Calculated properties

lithium metagermanate (space group P2₁2₁2₁) by PBEsol -> enthalpy of formation -1.9 eV per atom